Calculated properties

[binary-encounter-Bethe (BEB) theory on G0W0 levels//ωB97X-D3(BJ)] gaseous TiCl3(NHtBu), name: (tert-butylamido)trichlorotitanium (remark: not checked against measurements): total electron-impact ionization cross section at 10 eV = 0.00813 Å², total electron-impact ionization cross section at 12 eV = 0.365 Å², total electron-impact ionization cross section at 15 eV = 3.47 Å², total electron-impact ionization cross section at 20 eV = 9.92 Å², total electron-impact ionization cross section at 30 eV = 18.8 Å², total electron-impact ionization cross section at 50 eV = 25.9 Å²
[rev-vdW-DF2] atomic H adsorbed on Al-terminated RuAl(100) precovered with 2.5 acac per nm², 1.61 nm² cell, acac: acetylacetonate: net Bader charge on the adsorbate = -0.75 e, work function change on adsorption = 0.10 eV, highest harmonic wavenumber of the adsorbate = 1630 cm-1
[PBEsol on r2SCAN geometries] Mo3Si [No. 223], Co-for-Mo substitution (CoMo): magnetic moment of Co = 0 μB
[r²SCAN] amorphous InZnO_x (In/Zn = 1/3), O atom (bonded to 1 In and 3 Zn; 3.04 Å from the defect) at interstitial H (charge -1; as H on metal; nearest metals Zn at 1.6 Å, Zn at 1.7 Å, Zn at 2.7 Å, In at 2.9 Å and Zn at 3.2 Å) (remark: such values missed their lab check; a learned potential made the glass; usually not the lowest form at this charge; includes a lasting rearrangement of the glass): quadrupole coupling C_Q of ¹⁷O = -2.76 MHz, field-gradient asymmetry η = 0.55
[transition-state theory on r2SCAN+rVV10 with PBEsol's prefactor] a single Cu adatom on one layer of pseudomorphic Co on Rh(111) (remark: not checked against measurements; the search for paths was incomplete; a lower site may have been missed; the added element's arrangement is assumed; only a scale, as the barrier is under 3 kT): rate per path of hopping in the easiest direction (25 °C) = 1.1e+12 s⁻¹, rate per path of hopping in the easiest direction (100 °C) = 1.3e+12 s⁻¹, rate per path of hopping in the easiest direction (250 °C) = 1.5e+12 s⁻¹, rate per path of hopping in the easiest direction (400 °C) = 1.7e+12 s⁻¹
[HSE06 (partly with r2SCAN force constants) + T-matrix and Boltzmann transport] bixbyite In2O3, Co-for-In substitution (CoIn), S6-symmetric In site, charge +1, 1 unpaired electron, no free-carrier scattering (remark: the same calculation in r2SCAN missed its lab check on dopants that give free carriers; the defect's scattering is probably a little low; leaves out scattering by the defect's spin or reorientation; the change in the bonds probably reaches beyond the atoms calculated): threshold defect concentration (lowering the lattice thermal conductivity at 300 K by 10%) = 1.9e+20 cm⁻³
[harmonic transition-state theory on RPBE//rev-vdW-DF2] reaction SiH2Cl2* → SiHCl2* + H* on Si-terminated PtSi(011) (axes b < a < c) precovered with 4.4 PF3 per nm², 1.58 nm² cell (remark: the layer has a lower arrangement that the search missed; the barrier may be too high, as the path starts above the reactants' lowest state; the layer rearranges into a higher form than its reference, and a lower one may exist; the search may have missed a lower arrangement of the layer): log10 of the forward rate constant in s⁻¹ (200 °C) = -8.6, log10 of the forward rate constant in s⁻¹ (300 °C) = -5.1, log10 of the forward rate constant in s⁻¹ (400 °C) = -2.6, log10 of the reaction probability per collision from the gas (300 °C, if the layer doesn't block it) = -22.0
[HSE] alpha-quartz SiO2 [P3221], P on Si's site next to Zr on Si's site, charge 0, spin 1/2, about C1 symmetry, nucleus: O with 1 P at 1.60 Å and 1 Si at 1.63 Å, 1.6 Å from the atom with the most spin (remark: this charge is never the stable one): isotropic ¹⁷O hyperfine coupling a = -40.2 MHz, axial ¹⁷O hyperfine coupling b (A∥ = a + 2b) = -5.54 MHz, quadrupole coupling eQVzz/h of ¹⁷O = -7.28 MHz, field-gradient asymmetry η = 0.14, net spin on the atom (in its Voronoi cell) = 0.035 electrons, net s spin on the atom (in its PAW sphere) = 0.004 electrons
[PBEsol on HSE06 geometries] zircon-type HfSiO4, Ti-for-Hf substitution (TiHf), charge +1, spin 1/2, about C1 symmetry, nucleus: Ti with 7 O at 1.93 to 2.23 Å, part of the defect, 2.82 Å from the atom with the most spin: net spin on the atom (in its Voronoi cell) = -0.005 electrons
[DD-r2SCAN] beta-Si3N4, P-for-Si substitution paired with a P-for-Si substitution (PSi–PSi), net spin 1 μB at charge -1 and 0 μB at charge -2 (remark: it has rearranged away from the named sites; one charge is never the lowest (negative U); such values missed their lab check): vertical emission energy if radiative (electron capture at charge -1) = 0.69 eV, vertical photoionization energy (electron release from charge -2) = 3.41 eV, vertical emission energy if radiative (hole capture at charge -2) = 3.54 eV, vertical photoionization energy (hole release from charge -1) = 6.26 eV
[HSE06 on r2SCAN geometries] amorphous GaZnO_x (Ga/Zn = 1/5), O atom (bonded to 4 Zn; 3.04 Å from the defect) at interstitial H (charge -1; as H on metal; nearest metals Zn at 1.6 Å, Zn at 1.7 Å, Zn at 2.4 Å, Zn at 2.4 Å and Zn at 3.0 Å) (remark: such values missed their lab check; a learned potential made the glass; usually not the lowest form at this charge): quadrupole coupling C_Q of ¹⁷O = -3.22 MHz
[optB86b-vdW on r2SCAN geometries] ZrB2 [No. 191], Be in solid solution, rich limits set by the pure elements or spontaneous vacancies, ignoring other compounds (remark: not checked against measurements; may not be converged with the cell's size; this route is in doubt): equilibrium activation energy of diffusion as an interstitial, from its most stable site (Zr-rich) = 7.71 eV, equilibrium activation energy of diffusion as an interstitial, from its most stable site (B-rich) = 6.13 eV
[r2SCAN+rVV10//rev-vdW-DF2] decomposition SiF2N(CH3)2* → N(CH3)2* + SiF2* on Si/Ti-terminated C54-structured TiSi2(131) (axes a < b < c) (remark: the same calculation in rev-vdW-DF2 missed its lab check): activation barrier from the adsorbed reactant = 0.59 eV
[PBEsol on r2SCAN geometries] Ni2Al3 [No. 164], Hf-for-Al substitution (HfAl), the lowest of the inequivalent sites (remark: not checked against measurements): solution energy (against bulk Hf and bulk Al) = 1.00 eV
[r2SCAN molecular dynamics] bare TiN(100) + 8.4 O/nm², recoil ejection of TiO from the surface, kick along the outward normal to the group TiO as a whole with ligands that it shared with its neighbours, which has 1 Ti-N, 3 Ti-O and 1 O-Ti bonds to the surface and whose Ti lies 0.25 Å below the highest atom, 0.71 nm² cell at 0 K, one trajectory after a recoil of 16.47 eV: kinetic energy of the TiO along the normal (at 7.77 fs) = 14.49 eV, kinetic energy of the TiO along the normal (at 16.13 fs) = 11.45 eV, kinetic energy of the TiO along the normal (at 25.46 fs) = 8.67 eV, kinetic energy of the TiO along the normal (at 34.53 fs) = 6.63 eV, kinetic energy of the TiO along the normal (at 47.79 fs) = 4.57 eV, kinetic energy of the TiO along the normal (at 62.43 fs) = 3.13 eV
[HSE06 on r2SCAN geometries] Zn2SnO4 (P4122):Ga_Zn 12.5%, 3.1×10²¹ cm⁻³, periodic array of neutral dopants, site beside 6 O, at the undoped r2SCAN lattice, site symmetry 2, no spin-orbit coupling (remark: not checked against measurements; another form is close in energy, and other methods may prefer it): Fermi level above the conduction band edge (undoped host with as many electrons in jellium) = 2.056 eV